Calculated properties

We ran PBE+D3(BJ) on an atomically thin sheet of hexagonal ordered In0.5Ga0.5Se (space group P6_3mc, no. 186) (1 layer) and found that its heat of formation is -0.4 eV per atom.